Q: What does PBE give for titanium orthosilicate (P2, No. 3) (+3.6% (001) biaxial strain)?
A: The cell length a is 6.140 Å, the cell parameter along the b axis is 5.605 Å, the c is 9.082 Å, the mass per unit volume is 2.231 g/cm^3, the average nearest-neighbour interatomic distance is 1.690 Å and the distance from titanium to the closest atom in its first coordination shell is 1.815 Å.